r2SCAN+rVV10 predicts that FrAmS$_{2}$ (R-3m) has a magnitude of m$_{s}$(Am) with SOC of 5.67 Bohr magnetons and a total spin magnetic moment with spin-orbit coupling of 5.84 μB per formula unit. r2SCAN gives Pd$_{14}$PtSe (Amm2) a magnitude of m$_{s}$(Pt) with SOC of 0.18 Bohr magnetons and a total spin magnetic moment with spin-orbit coupling of 3.08 μB per formula unit. r2SCAN+rVV10 gives Tl3Bi3US8 (R-3m) a magnitude of m$_{s}$(U) with SOC of 1.77 Bohr magnetons. r2SCAN+U gives Ba$_{3}$CrHf$_{2}$O$_{9}$ (C2/m) a magnitude of m$_{s}$(Cr) with SOC of 1.72 Bohr magnetons. r2SCAN+U+rVV10 predicts that Fr3NaMn2Cl8 (P-3m1) has a magnitude of m$_{s}$(Mn) with SOC of 4.28 Bohr magnetons. r2SCAN predicts that K$_{3}$U$_{2}$HfS$_{6}$ (C2/m) has a magnitude of m$_{s}$(U) with SOC of 2.33 Bohr magnetons. r2SCAN gives K$_{2}$IrTa$_{3}$O$_{12}$ (R-3m) a magnitude of m$_{s}$(Ir) with SOC of 0.67 Bohr magnetons and a total spin magnetic moment with spin-orbit coupling of 1.89 μB per formula unit. r2SCAN+rVV10 predicts that Nb$_{2}$MoTe$_{4}$Se$_{2}$ (R3m) has a magnitude of m$_{s}$(Nb) with SOC of 0.43 Bohr magnetons.